Simulation summary

Compound, System, Method, Remark, Result
regular Si-O bond near the a-Al2O3/a-SiO2 interface, "0.4 Å into the amorphous Al2O3 from interface 1, total charge 0, reaction: Si-O + H2O → Si-OH + H-O", r2SCAN + transition-state theory with a kT/h prefactor, one path at one site in one model; not checked against measurements, log10 of the zero-point-energy-corrected forward reaction frequency in Hz (s⁻¹) at 125 °C -20.3; log10 of the zero-point-energy-corrected forward reaction frequency in Hz (s⁻¹) at 400 °C -6.5; log10 of the ZPE-corrected reverse rate constant in s⁻¹ at 125 °C -11.1; log10 of the ZPE-corrected reverse rate constant in s⁻¹ at 400 °C -1.1
SiO2 on Si0.75Ge0.25(001) strained to Si, "Si dangling bond (backed by two Si and one Ge, a centre of the Pb family) near the interface, 0.9 Å into the Si0.75Ge0.25 from interface 1, total charge 0, reaction: Si-H + H2S → Si-SH + H2", RPBE + transition-state theory with a kT/h prefactor, one path at one site in one model; the reactants have a lower arrangement; not checked against measurements, log10 of the zero-point-energy-corrected forward reaction frequency in Hz (s⁻¹) at 125 °C 1.0; log10 of the zero-point-energy-corrected forward reaction frequency in Hz (s⁻¹) at 400 °C 6.1